DFT results

| Crystal | Case | Method | Remark | Result |
|---|---|---|---|---|
| Mo(110) (clean surface) | reaction HfCl4 → HfCl3* + Cl* at a full inhibitor layer of acetic acid (bound by AcOH → C2H3O* + O* + ½ H2; 3.9 per nm²), less one molecule per cell,, 10 Pa gas pressure, 1.54 nm² cell | transition-state theory on rev-vdW-DF2//r²SCAN+rVV10 | not checked against measurements; from a constrained structure, not a true saddle; the product can fall back, so it assumes a further step that takes 1 s; with estimated vibrations | log10 of the net rate per site in s⁻¹ at 150 °C, ignoring competing reactions 2.6; log10 of the net rate per site in s⁻¹ at 250 °C, ignoring competing reactions 2.1; log10 of the net rate per site in s⁻¹ at 350 °C, ignoring competing reactions 1.8 |
| Si(100)-(2×1), with one H on each dimer atom | reaction Ru(dmbd)(CO)3 → Ru(dmbd)(CO)2* + CO (Ru(dmbd)(CO)3 = tricarbonyl(2,3-dimethylbutadiene)ruthenium), 1.18 nm² cell, gas at 10 Pa | transition-state theory on optB88-vdW//r²SCAN+rVV10 | r2SCAN+rVV10 missed its lab check on sticking probabilities; with estimated vibrations | log10 of the net rate per site in s⁻¹ at 150 °C, ignoring competing reactions -10.9; log10 of the net rate per site in s⁻¹ at 250 °C, ignoring competing reactions -8.9; log10 of the net rate per site in s⁻¹ at 350 °C, ignoring competing reactions -7.4; log10 of the net rate per site in s⁻¹ at 450 °C, ignoring competing reactions -6.4 |
| methylated a-SiO2 (SiOCH model) with 2.8 Si-CH3 and 1.4 OH per nm² | reaction O-H* + Si2Cl6 → O-Si(SiCl3)Cl2* + HCl, 10 Pa gas pressure, 1.45 nm² cell | transition-state theory on optB88-vdW//r²SCAN+rVV10 | r2SCAN+rVV10 missed its lab check on sticking probabilities; one patch of a glass that a learned potential made; the slab may have a lower form | log10 of the net rate per site in s⁻¹ at 150 °C, ignoring competing reactions -4.0; log10 of the net rate per site in s⁻¹ at 250 °C, ignoring competing reactions -3.6; log10 of the net rate per site in s⁻¹ at 350 °C, ignoring competing reactions -3.4; log10 of the net rate per site in s⁻¹ at 450 °C, ignoring competing reactions -3.1 |
| OH/NH-covered β-Si3N4(0001), with 6.0 OH nm⁻² and 6.0 NH nm⁻² | reaction Ru(tmm)(CO)3 → Ru(tmm)(CO)2* + CO (Ru(tmm)(CO)3 = tricarbonyl(trimethylenemethane)ruthenium) at a full inhibitor layer of bis(dimethylamino)dimethylsilane (bound by SiMe2(NMe2)2 + H* → SiC4H12N* + C2H7N; 2.0 per nm²), less one molecule per cell,, 10 Pa gas pressure, 1.50 nm² cell | transition-state theory on HSE06-D3(BJ)//r²SCAN+rVV10 | not checked against measurements; the reference layer relaxed to a lower form; the slab has a lower form; with estimated vibrations | log10 of the net rate per site in s⁻¹ at 150 °C, ignoring competing reactions -12.2; log10 of the net rate per site in s⁻¹ at 250 °C, ignoring competing reactions -9.9; log10 of the net rate per site in s⁻¹ at 350 °C, ignoring competing reactions -8.3 |
| m-ZrO2(-111) hydroxylated with 4.5 bridging OH nm⁻² | reaction O-H* + HfCl4 → O-HfCl3* + HCl at a full inhibitor layer of trimethoxy(propyl)silane (bound by Si(nPr)(OMe)3 + H* → SiC5H13O2* + CH4O; 2.3 per nm²), 10 Pa gas pressure, 1.33 nm² cell | transition-state theory on optB88-vdW//r²SCAN+rVV10 | not checked against measurements; other bonds change too; with estimated vibrations | log10 of the net rate per site in s⁻¹ at 150 °C, ignoring competing reactions -9.5; log10 of the net rate per site in s⁻¹ at 250 °C, ignoring competing reactions -7.9; log10 of the net rate per site in s⁻¹ at 350 °C, ignoring competing reactions -6.8 |
| a-InGaZnO4 (6.9 OH/nm²) | reaction [C4H9S]* + HfCl4 → Cl* + [C4H9S]HfCl3 at a full inhibitor layer of butanethiol (bound by BuSH + OH* → C4H9S* + H2O; 5.2 per nm²), less one molecule per cell,, 10 Pa gas pressure, 1.16 nm² cell | transition-state theory on r²SCAN+rVV10 | not checked against measurements; from a constrained structure, not a true saddle; in the adsorbed product the ligand only bridges to the surface; one patch of a glass that a learned potential made; the products lie above the transition state; the slab has a lower form; the top may be a constrained point on the way into the layer; with estimated vibrations | log10 of the net rate per site in s⁻¹ at 150 °C, ignoring competing reactions -0.2; log10 of the net rate per site in s⁻¹ at 250 °C, ignoring competing reactions 0.4; log10 of the net rate per site in s⁻¹ at 350 °C, ignoring competing reactions 0.1 |
| a-HfO2 (6.7 OH/nm²) | reaction O-[C3H9Si]* + Hf(MeCp)2Me2 → O-Hf(MeCp)2Me* + [C3H9Si]Me (Hf(MeCp)2Me2 = dimethylbis(methylcyclopentadienyl)hafnium) at a full inhibitor layer of (dimethylamino)trimethylsilane (bound by SiMe3(NMe2) + H* → SiC3H9* + C2H7N; 2.5 per nm²), less one molecule per cell,, 10 Pa gas pressure, 1.19 nm² cell | transition-state theory on ωB97M-V//r²SCAN+rVV10 | not checked against measurements; a higher saddle may lie on the way; an unconfirmed saddle; one patch of a glass that a learned potential made; with estimated vibrations | log10 of the net rate per site in s⁻¹ at 150 °C, ignoring competing reactions -29.3; log10 of the net rate per site in s⁻¹ at 250 °C, ignoring competing reactions -24.2; log10 of the net rate per site in s⁻¹ at 350 °C, ignoring competing reactions -20.8 |
| Cu2O(100) with 5.6 bridging OH per nm² (a model of copper's native oxide) | reaction O-H* + Ru(tmm)(CO)3 → O-Ru(CO)3(tmm·H)* (Ru(tmm)(CO)3 = tricarbonyl(trimethylenemethane)ruthenium) at a full inhibitor layer of bis(dimethylamino)dimethylsilane (bound by SiMe2(NMe2)2 + H* → SiC4H12N* + C2H7N; 1.4 per nm²), 1.43 nm² cell, gas at 10 Pa | transition-state theory on r²SCAN+rVV10 | not checked against measurements; the product can fall back, so it assumes a further step that takes 1 s; with estimated vibrations | log10 of the net rate per site in s⁻¹ at 150 °C, ignoring competing reactions -14.9; log10 of the net rate per site in s⁻¹ at 250 °C, ignoring competing reactions -14.7; log10 of the net rate per site in s⁻¹ at 350 °C, ignoring competing reactions -14.5 |